Simulation summary

Q: What does PET-MAD-S 1.6 (machine-learned potential) give for trigonal Al2 C4 Ta3 Ti3 (space group P3̄m1, No. 164)?
A: The lowest optical phonon at the zone centre (negative if imaginary) is 56.79 cm⁻¹.

Q: What does PBE give for CoAl (space group C2/m) (-2% biaxial strain in the (010) plane)?
A: The volume is 11.8 Å³/atom.

Q: What does PBE give for trigonal C2 Pb1 Si1 (space group P3m1, No. 156) (under biaxial strain of -1% in the (0001) plane)?
A: The strain normal to the (0001) plane is 0.275 %.

Task: estimate the PBEsol result for trigonal Mo1 N2 V1 (space group P3̄m1, No. 164).
Answer: formation energy -0.93 eV/atom

Q: What does PBEsol give for orthorhombic zinc silicon nitride (ε_[100] = +0.75%, uniaxial)?
A: The longest distance from Zn to its first shell of neighbours is 2.049 Å and the mean transverse strain is -0.181 %.

Task: estimate the PBE result for rhombohedral C4 Nb2 Ta1 W1 (space group R3m, No. 160).
Answer: density of states within about 0.2 eV of the Fermi level 0.355 states/eV per atom

Q: What does HSE06@PBE give for antifluorite rubidium sulfide (space group Fm3̄m, No. 225) (-3% (001) biaxial strain, out-of-plane dimension fixed)?
A: The calculated band gap is 3.01 eV.

Q: What does PBEsol give for In2GaAl3N6 (space group Cm) (+1.5% biaxial strain in the (001) plane)?
A: The mean electron effective mass is 0.19 m_e.

Q: What does PBE give for BiP (space group P63mc)?
A: The formation energy is 0.19 eV/atom.

Task: estimate the PBEsol result for tetragonal Ca1 O4 Zn3 (space group I4̄2m, No. 121) (ε = +1% along [100], all other strain components zero).
Answer: mean electron effective mass 0.26 m_e

Q: What does rev-vdW-DF2 give for orthorhombic Ge1 H8 Pb1 (space group Amm2, No. 38) (at the lattice parameters of PbSnH₈)?
A: The density of states within about 0.2 eV of the Fermi level is 0.196 states/eV per atom.

Q: What does PBE give for trigonal Al2 Ga1 N4 Sb1 (space group P3m1, No. 156)?
A: The volume is 12.8 Å³/atom.

Q: What does PBE0 give for In4Te2SeS (space group Pm)?
A: The calculated band gap is 1.93 eV.

Task: estimate the HSE06 result for trigonal Al1 As3 Ga5 Sb3 (space group P3m1, No. 156) (remark: doubtful: the step to a band edge, which was taken from another method's bands, may not hold here).
Answer: calculated band gap 0.00 eV

Task: estimate the PBE+D2 result for a sheet of CPH6F.
Answer: hole mass (harmonic mean over directions) 3.092 m_e

Task: estimate the PBEsol result for CsSrBr3 (space group Pnma).
Answer: longest distance from Br to its first shell of neighbours 3.012 Å